First-principles data

Cs2KMoF6 [Fm-3m]; r2SCAN+U; magnetisation: 0.18 T
K2Ca2NpO6 [C2/m]; r2SCAN+U; magnetisation: 0.062 T